DFT results

With DFT (r2SCAN), we obtain for the (010) surface of TiGeSi in Cmcm (remark: on (010), next to Ge and Ti) a dissociative adsorption barrier of gas-phase H$_{2}$ (r2SCAN) of 0.849 eV, a r2SCAN final-state (FS) energy of H$_{2}$ split into neighbouring adsorbates of 0.70 eV and an E$_{TS}$(H$_{2}$ dissociation, r²SCAN) of 0.85 eV.
With r2SCAN+rVV10, against HSE06's band edges, we obtain for phosphorus substituting for sulfur ($\mathrm{P_{S}}$) in Cd$_{5}$Se$_{4}$S in P3m1, #156 a donor CTL below the CB minimum of 1.51 eV, an acceptor ionization energy of 0.43 eV and an energy separation between the deepest defect level and the nearest band edge of 0.43 eV.
Calculations on praseodymium disilicide (PrSi$_{2}$) in I4$_{1}$/amd, #141 with DFT (r2SCAN) yield a ΔH$_{f}$ of -0.64 eV/atom. Measurements on PrSi2 (phase not stated) find a formation enthalpy of -184.5 kJ/mol.
Calculations on SrPd$_{2}$In$_{5}$ in Immm, #71 with DFT (r2SCAN) yield a shear modulus of elasticity of 29 GPa and a Young's modulus of 77 GPa.
With r2SCAN+rVV10, we obtain for BaSr2O3 in Immm a ΔH$_{f}$ of -2.95 eV/atom.
Calculations on the (001) surface plane of low-temperature covellite (copper monosulfide) with DFT (r2SCAN) (remark: on the CuS side of (001), O next to Cu, H to S) yield a dissociative adsorption barrier of gas-phase H$_{2}$O (r2SCAN) of 1.57 eV, a H$_{2}$O dissociation barrier relative to the adsorbed molecule at the r2SCAN level of 1.81 eV, an E$_{TS}$(H$_{2}$O dissociation, r²SCAN) of 1.565 eV and a r2SCAN final-state (FS) energy of H$_{2}$O split into neighbouring adsorbates of 1.56 eV.
Calculations on ZrNb3 in Immm with DFT (r2SCAN) yield a particle elongation (Gibbs–Wulff construction) of 1, a flatness of the equilibrium crystal shape of 1.013, a mean surface energy of the equilibrium morphology of 1.99 J/m2, a formation energy of a 5-nanometer particle of 0.369 eV/atom and a sphericity of the Wulff shape of 0.96.
With r2SCANh, we obtain for MgZn3Se4 in I-42m a magnetization M of 0.00 Bohr magnetons per atom.
Calculations on ZrCu$_{2}$Cd in Fm$\bar{3}$m, #225 with DFT (r2SCAN) yield a shear modulus of elasticity of 58 GPa and a Young's modulus of 151 GPa.
Calculations on MoIr$_{2}$(010) surface in Pnma, #62 with DFT (r2SCAN) yield a r²SCAN adsorption energy E$_{ads}$ of molecularly adsorbed H$_{2}$O of -0.91 eV.
With DFT (r2SCAN), we obtain for a neutral Sc vacancy in Sc4MgPt5 in P4/mmm a total magnetic moment change ΔM upon vacancy formation of 0.00 μB.
With DFT (r2SCAN), we obtain for Y$_{5}$Pt$_{2}$O$_{12}$ in C2/m, #12 a bulk modulus B$_{0}$ of 161 GPa.
With hybrid DFT (HSE06), we obtain for Ca$_{3}$Si$_{2}$As$_{4}$ in P2$_{1}$/c, #14 a calculated direct gap E$_{g}$^dir of 1.45 eV, a calculated E$_{g}$ (with SOC) of 1.42 eV, a crystal density of 3.68 g/cm3 and a decomposition energy (negative if stable) of -53 meV/atom.
With r2SCAN+rVV10, we obtain for Pd2S3 in Cmcm a magnetization M of 0.00 Bohr magnetons per atom.
With r2SCAN+rVV10, we obtain for Na$_{2}$TlSb(110) surface in Fm$\bar{3}$m, #225 a surface energy σ of 0.48 J/m2.
Calculations on the (001) surface plane of barium yttrium oxide (BaY$_{2}$O$_{4}$) in Pnma, #62 with band alignment in G0W0 (on r2SCAN's bands) yield a G₀W₀ ionization energy (IE) of the lowest-energy facet of 6.35 eV and a one-shot GW electron affinity at the most stable facet of 0.86 eV.
Calculations on BiScS$_{3}$ in Pnma, #62 with HSE06 with spin-orbit coupling yield a calculated VBM–CBM gap of 1.80 eV.
Calculations on Ga$_{6}$S$_{7}$ in P2$_{1}$/m, #11 with r2SCAN+rVV10 yield a magnetization M of 0.00 Bohr magnetons per atom.
Calculations on Cu$_{2}$MgSiTeSe$_{3}$ in Pmn2$_{1}$, #31 with r2SCAN+rVV10 yield an average volume per atom of 23.0 Å³/atom.
Calculations on HfZr$_{2}$N$_{2}$H in P$\bar{3}$m1, #164 with r2SCAN+rVV10 (remark: the magnetic order is undecided) yield a maximum magnetic moment on an individual atom of 0.04 μB, a saturation magnetic polarisation J$_{s}$ of 0.04 T and a magnitude of the spin polarization at the Fermi level of 16 %.
With hybrid DFT (HSE06), we obtain for SrGa$_{2}$Ge$_{2}$O$_{8}$ in P2$_{1}$/c, #14 a calculated VBM–CBM gap of 5.16 eV.
Calculations on Mg$_{9}$V$_{10}$O$_{24}$ in P$\bar{1}$, #2 with r2SCAN+U yield an E$_{f}$(V_O) at the surface of 5.02 eV.
With DFT (r2SCAN), we obtain for SrMg$_{2}$Pd(130) surface in Cmcm, #63 a surface energy σ of 0.71 J/m2.
With DFT (r2SCAN), we obtain for In$_{4}$As$_{3}$P in P$\bar{4}$3m, #215 a ΔH$_{f}$ of -0.38 eV/atom.
With hybrid DFT (HSE06), we obtain for ZrSn(BO$_{3}$)$_{2}$ in R$\bar{3}$, #148 a calculated VBM–CBM gap of 4.63 eV.
Calculations on CrGeO$_{4}$ in I4$_{1}$md, #109 with hybrid DFT (HSE06) yield a calculated VBM–CBM gap of 1.11 eV.
Calculations on Cu$_{6}$AuGe(0001) surface in P$\bar{6}$m2, #187 with DFT (r2SCAN) yield a surface energy σ of 1.22 J/m2.
With r2SCAN+U, scaled to measurement, we obtain for Ca$_{3}$ZrSi$_{2}$O$_{9}$ in P2$_{1}$/c, #14 a Mn²⁺ emission energy (r2SCAN+U) of 2.13 eV.
Calculations on Zr$_{5}$Ge$_{3}$(0001) surface in P6$_{3}$/mcm, #193 (alternative termination) with DFT (r2SCAN) yield a surface energy σ of 1.78 J/m2.
Calculations on the (10-10) surface of BiInO2 in P63/mmc with DFT (r2SCAN) yield a r2SCAN-calculated chlorine adsorption energy ΔE_Cl of -1.10 eV.
With DFT (PBEsol), we obtain for CsCl-type LaIn a magnetization M of 0.00 Bohr magnetons per atom.
With DFT (PBEsol), we obtain for SrCu2Ga in R-3m a bulk modulus B$_{0}$ of 60 GPa.